Computed values

With PBEsol, we obtain for KTl2Bi3S6 (No. 12) (remark: doubtful: it relaxed to a cell whose proportions differ from the given one's by over 8%) a polycrystalline longitudinal elastic wave velocity v_l of 3.426 km/s, an aggregate shear-wave velocity V_S of 1.913 km/s and an elastic-constant Debye temperature T_D of 213.2 K.

Calculations on rock-salt SrS (Fm-3m) with PET-OMAD-S+D3(BJ) (machine-learned potential) yield a polycrystalline longitudinal elastic wave velocity v_l of 5.154 km/s, an aggregate shear-wave velocity V_S of 2.984 km/s and an elastic-constant Debye temperature T_D of 334.6 K.

With PBEsol, we obtain for Cd3ZnTeS3 (No. 160) a polycrystalline longitudinal elastic wave velocity v_l of 4.019 km/s, an aggregate shear-wave velocity V_S of 1.891 km/s and an elastic-constant Debye temperature T_D of 215.5 K.

With MACE-MPA-0 (machine-learned potential), we obtain for inverse Heusler Cr2CoAl a polycrystalline longitudinal elastic wave velocity v_l of 6.173 km/s, an aggregate shear-wave velocity V_S of 3.532 km/s and an elastic-constant Debye temperature T_D of 511.7 K.

Calculations on Li8Se3S (Pm-3m) with PBEsol yield a polycrystalline longitudinal elastic wave velocity v_l of 5.296 km/s, an aggregate shear-wave velocity V_S of 3.267 km/s and an elastic-constant Debye temperature T_D of 418.2 K.

Calculations on InGaTe5 (I-4) with vdW-DF-C09 yield a polycrystalline longitudinal elastic wave velocity v_l of 2.850 km/s, an aggregate shear-wave velocity V_S of 1.650 km/s and an elastic-constant Debye temperature T_D of 171.5 K.

With PET-OMat-S (machine-learned potential), we obtain for GaAl3Sb2As2 (No. 38) a polycrystalline longitudinal elastic wave velocity v_l of 4.852 km/s, an aggregate shear-wave velocity V_S of 2.793 km/s and an elastic-constant Debye temperature T_D of 308.6 K.

With GFN1-xTB (tight binding), we obtain for diamond cubic Si a polycrystalline longitudinal elastic wave velocity v_l of 8.319 km/s, an aggregate shear-wave velocity V_S of 4.711 km/s and an elastic-constant Debye temperature T_D of 556.8 K. Experiment gives Si (Fd-3m) a longitudinal speed of sound of 8.99 km/s (single crystal), a transverse speed of sound of 5.34 km/s and a Debye temperature of 625 K (approximate value).

With r2SCAN, we obtain for cubic perovskite CaSnO3 (No. 221) a polycrystalline longitudinal elastic wave velocity v_l of 7.548 km/s, an aggregate shear-wave velocity V_S of 4.264 km/s and an elastic-constant Debye temperature T_D of 600.3 K. Experimentally, CaSnO3 (orthorhombic, Pnma) has a longitudinal speed of sound of 6.97 km/s (polycrystal). Experimentally, CaSnO3 (perovskite structure, Pnma) has a transverse speed of sound of 3.87 km/s (polycrystal).

Calculations on SnSiGe2O8 (No. 2) with PBEsol yield a polycrystalline longitudinal elastic wave velocity v_l of 8.233 km/s, an aggregate shear-wave velocity V_S of 4.670 km/s and an elastic-constant Debye temperature T_D of 725.7 K.

With PBE, we obtain for cubic InN (remark: doubtful) a polycrystalline longitudinal elastic wave velocity v_l of 5.304 km/s, an aggregate shear-wave velocity V_S of 2.734 km/s and an elastic-constant Debye temperature T_D of 360.9 K. As measured, InN (P63mc) has a Debye temperature of 660 K (calorimetric, fit over narrow temperature range, heat capacity Debye fit).

Calculations on zinc-blende GaP with PBEsol+D3 yield a polycrystalline longitudinal elastic wave velocity v_l of 6.175 km/s, an aggregate shear-wave velocity V_S of 3.490 km/s and an elastic-constant Debye temperature T_D of 423.6 K. Experiment gives it a longitudinal speed of sound of 6.32 km/s (298 K), a transverse speed of sound of 3.75 km/s and a Debye temperature of 436 K (calorimetric, low-temperature limit).

With PET-OMat-S (machine-learned potential), we obtain for Al5GaN4AsP (No. 143) a polycrystalline longitudinal elastic wave velocity v_l of 7.823 km/s, an aggregate shear-wave velocity V_S of 4.477 km/s and an elastic-constant Debye temperature T_D of 613.8 K.

With PBEsol, we obtain for Os3RuP8 (No. 12) a polycrystalline longitudinal elastic wave velocity v_l of 7.045 km/s, an aggregate shear-wave velocity V_S of 4.269 km/s and an elastic-constant Debye temperature T_D of 576.2 K.

Calculations on C (Fd-3m) with SevenNet-0 (machine-learned potential) yield a polycrystalline longitudinal elastic wave velocity v_l of 14.71 km/s, an aggregate shear-wave velocity V_S of 8.849 km/s and an elastic-constant Debye temperature T_D of 1632 K. In the lab, it shows a longitudinal speed of sound of 18.2 km/s (diamond, 298 K), a transverse speed of sound of 12.304 km/s (cubic, 0 K) and a Debye temperature of 1860 K (diamond, 3-layer polytype, calorimetric, fitted where Cm = half of 3R).

Calculations on HfCoSi (No. 216) with PET-OMat-S (machine-learned potential) yield a polycrystalline longitudinal elastic wave velocity v_l of 4.905 km/s, an aggregate shear-wave velocity V_S of 2.491 km/s and an elastic-constant Debye temperature T_D of 329.1 K.

Calculations on Ba3SrCl8 (Pm-3m) with PBEsol yield a polycrystalline longitudinal elastic wave velocity v_l of 3.843 km/s, an aggregate shear-wave velocity V_S of 1.942 km/s and an elastic-constant Debye temperature T_D of 207.5 K.

With PET-OMAD-S (machine-learned potential), we obtain for zinc-blende GaAs (No. 216) a polycrystalline longitudinal elastic wave velocity v_l of 4.634 km/s, an aggregate shear-wave velocity V_S of 2.663 km/s and an elastic-constant Debye temperature T_D of 311.0 K. Experimentally, GaAs (F-43m) has a longitudinal speed of sound of 5.24 km/s, a transverse speed of sound of 3.35 km/s (300 K) and a Debye temperature of 348 K (zinc blende, from elastic constants).

Calculations on GaAl3PSbAs2 (No. 6) with PET-OMAD-S (machine-learned potential) yield a polycrystalline longitudinal elastic wave velocity v_l of 5.238 km/s, an aggregate shear-wave velocity V_S of 2.914 km/s and an elastic-constant Debye temperature T_D of 336.9 K.

With r2SCAN+D3(BJ), we obtain for In3GaSb2P2 (Amm2) a polycrystalline longitudinal elastic wave velocity v_l of 4.287 km/s, an aggregate shear-wave velocity V_S of 2.339 km/s and an elastic-constant Debye temperature T_D of 255.2 K.

With PET-MAD-S 1.6+D3(BJ) (machine-learned potential), we obtain for cubic CaRbF3 a polycrystalline longitudinal elastic wave velocity v_l of 5.138 km/s, an aggregate shear-wave velocity V_S of 2.805 km/s and an elastic-constant Debye temperature T_D of 359.5 K. As measured, CaRbF3 (Pm-3m) has a longitudinal speed of sound of 5.028 km/s (perovskite, 298 K, Hill average of measured single-crystal constants, ultrasonic pulse), a transverse speed of sound of 2.821 km/s (cubic perovskite, 298 K, isotropic Hill average of measured single-crystal elastic constants, ultrasonic pulse) and a Debye temperature of 358.7 K (perovskite (cubic), 298 K, from elastic constants, from room-temperature elastic constants, Hill average, ultrasonic pulse).

With SevenNet-0 (machine-learned potential), we obtain for BaTaO3 (No. 221) a polycrystalline longitudinal elastic wave velocity v_l of 5.647 km/s, an aggregate shear-wave velocity V_S of 3.020 km/s and an elastic-constant Debye temperature T_D of 414.9 K.

Calculations on Y2ZnSe4 (Fd-3m) with PBE yield a polycrystalline longitudinal elastic wave velocity v_l of 4.215 km/s, an aggregate shear-wave velocity V_S of 2.192 km/s and an elastic-constant Debye temperature T_D of 242.6 K.

Calculations on Ga5P2As3 (No. 44) with PBEsol yield a polycrystalline longitudinal elastic wave velocity v_l of 5.316 km/s, an aggregate shear-wave velocity V_S of 3.107 km/s and an elastic-constant Debye temperature T_D of 368.4 K.